| crystal | space group | case | functional | EA [eV] |
|---|---|---|---|---|
| Cu2CdSiS3Se | Cm | (010) slab, 11.6 Å slab | DFT-r2SCAN | 4.14 |